NiPdSn8 in C222; PBEsol; average volume per atom 22.9 A^3/atom
Ni$_5$LiP in P4/mmm, #123, +1.5% [110] uniaxial strain; r2SCAN; lattice parameter along the a axis 3.563 Å; lattice constant c 6.134 Å; density 7.067 g/cm³; ⟨d$_{NN}$⟩ 2.293 Å; shortest Ni–neighbor distance in the first coordination shell 2.210 Å; largest Ni–ligand distance in the first coordination shell 2.538 Å
sigma-Ta2Al in P42/mnm, +3.6% biaxial strain in the (110) plane; N12; DOS within ~0.4 eV of E$_F$ 0.680 states/eV per atom
MgZn$_2$O$_3$ in I-4m2, #119; rigid-ion Morse (force field); average volume per atom 11.8 A^3/atom